r²SCAN+rVV10 predicts that I3In [#148] has a density of 5.28 g/cc, a formation energy with respect to competing phases of -131 meV/atom and an atomization energy per atom of 2.37 eV/atom. In the lab, I3In (P21/c) shows a cohesive energy of 2.06 eV per atom (heats of formation). In the lab, I3In (monoclinic, P21/c) shows a density of 4.69 g/cm³ (298 K).